Simulation summary

With r2SCAN, of the electrons alone, at long wavelengths, we obtain for La3InS6 (Pnn2) a n of 2.642 and a birefringence of 0.068. With PBEsol, of the electrons alone, we obtain for ilmenite-type NaMgCl3 a n of 1.658 and a birefringence of 0.017. In experiments on NaMgCl3 (phase not stated), the refractive index is 1.586 (at 589 nm, least principal value).